| Compound | Symmetry | Case | Functional | Remark | E_surf [J/m^2] |
|---|---|---|---|---|---|
| tetragonal AgCo5Ti4 | P4/mmm, No. 123 | (110) slab, slab thickness = 6.3 Å | PET-OMat-S (machine-learned potential) | - | 1.8 |
| monoclinic Ge3Se2Te | P21/m, No. 11 | (010) slab, slab thickness = 10.1 Å | vdW-DF2 | doubtful: it includes the strain energy of another functional's geometry | 0.2 |
| monoclinic CdPb5S6 | C2/m, No. 12 | (010) slab, slab thickness = 12.3 Å | MACE-MPA-0 (machine-learned potential) | - | 0.2 |
| Pt5Cu6Zn | Immm | (001) surface, 11.4 Å film | vdW-DF3-opt2 | doubtful: it includes the strain energy of another functional's geometry | 2.1 |
| ReGa3 | P42/mnm | (100) surface, 12.9 Å film | DFT-r2SCAN | doubtful: it includes the strain energy of another functional's geometry | 1.8 |
| tetragonal Nb2ScSi2 | P4/mbm, No. 127 | (100) slab, slab thickness = 6.9 Å | HISS | doubtful: it includes the strain energy of another functional's geometry | 2.8 |
| trigonal AlGaNP | P3m1, No. 156 | (11-20) slab, slab thickness = 5.2 Å | PBEsol+D3(BJ) | doubtful: it includes the strain energy of another functional's geometry | 1.1 |
| rhombohedral Hf3N | R-3c, No. 167 | (11-20) slab, slab thickness = 11.0 Å | DFT-HSE06 | doubtful: it includes the strain energy of another functional's geometry | 2.7 |
| tetragonal CuPd8 | I4/mmm, No. 139 | (110) slab, slab thickness = 17.3 Å | r2SCAN+SOC | doubtful: it includes the strain energy of another functional's geometry | 1.7 |
| tetragonal Cu3In | I4/mmm, No. 139 | (100) slab, slab thickness = 7.6 Å | DFT-HSE06 | doubtful: it includes the strain energy of another functional's geometry | 1.2 |
| rhombohedral FLuS | R-3m, No. 166 | (11-20) slab, slab thickness = 5.8 Å | DFT-HSE06 | - | 0.9 |
| rhombohedral Mo4Ta3 | R-3m, No. 166 | (0001) slab, slab thickness = 13.0 Å | PET-OMat-S (machine-learned potential) | - | 3.2 |
| monoclinic BaGa2GeIn | C2, No. 5 | (100) slab, slab thickness = 9.7 Å | mBEEF | doubtful: it includes the strain energy of another functional's geometry | 0.5 |
| rock-salt AgBr | - | (001) slab, slab thickness = 14.2 Å | DFT-r2SCAN | - | 0.2 |
| tetragonal Ge2InPd7 | I4/mmm, No. 139 | (100) slab, slab thickness = 8.0 Å | DFT-r2SCAN | - | 1.3 |
| monoclinic CeS6Y3 | P21/m, No. 11 | (010) slab, slab thickness = 3.9 Å | PBEsol+SOC | - | 0.6 |